Calculated properties

Calculations on LaRh2Pd3 (Cmmm, #65) with r²SCAN yield a mean Bader charge (La) of 1.69 e, a mean Bader charge (Rh) of -0.30 e and a mean Bader charge (Pd) of -0.36 e.

Calculations on TiNbNi6 (P-6m2, #187) with r²SCAN yield a mean Bader charge (Ti) of 1.49 e, a mean Bader charge (Nb) of 1.28 e and a mean Bader charge (Ni) of -0.46 e.

With r²SCAN, we obtain for Mg5AgGa4 (P4/mmm) a mean Bader charge (Mg) of 1.55 e, a mean Bader charge (Ag) of -1.63 e and a mean Bader charge (Ga) of -1.53 e.

Calculations on Mg2AgGa3 (Pmm2) with r²SCAN yield a mean Bader charge (Mg) of 1.58 e, a mean Bader charge (Ag) of -1.04 e and a mean Bader charge (Ga) of -0.71 e.

With r²SCAN, we obtain for La5Re2O12 (C2/m) a mean Bader charge (La) of 2.15 e, a mean Bader charge (Re) of 2.28 e and a mean Bader charge (O) of -1.27 e.

Calculations on Hf3Cr2Ga6 (Pmmn, #59) with r²SCAN yield a mean Bader charge (Hf) of 1.35 e, a mean Bader charge (Cr) of 0.32 e and a mean Bader charge (Ga) of -0.78 e.

With r²SCAN, we obtain for Rb3Pd2O6 (R-3, #148) a mean Bader charge (Rb) of 0.87 e, a mean Bader charge (Pd) of 1.49 e and a mean Bader charge (O) of -0.93 e.

Calculations on YMg2Au2Ga2 (R-3m) with r²SCAN yield a mean Bader charge (Y) of 1.71 e, a mean Bader charge (Mg) of 1.54 e, a mean Bader charge (Au) of -2.21 e and a mean Bader charge (Ga) of -0.18 e.

Calculations on C18H15AlCl3P (P-1) with r2SCAN+rVV10 yield a mean Bader charge (Al) of 2.41 e, a mean Bader charge (C) of -0.14 e, a mean Bader charge (P) of 1.57 e, a mean Bader charge (H) of 0.07 e and a mean Bader charge (Cl) of -0.83 e.

With r²SCAN, we obtain for HfTi3Ni2 (Cmcm, #63) a mean Bader charge (Hf) of 0.55 e, a mean Bader charge (Ti) of 0.87 e and a mean Bader charge (Ni) of -1.59 e.

With r²SCAN, we obtain for Hf4RhGa (I422, #97) a mean Bader charge (Hf) of 0.83 e, a mean Bader charge (Rh) of -1.91 e and a mean Bader charge (Ga) of -1.42 e.

With r²SCAN, we obtain for Na3Tb2TmS6 (C2/m, #12) a mean Bader charge (Na) of 0.87 e, a mean Bader charge (Tb) of 1.96 e, a mean Bader charge (Tm) of 1.98 e and a mean Bader charge (S) of -1.42 e.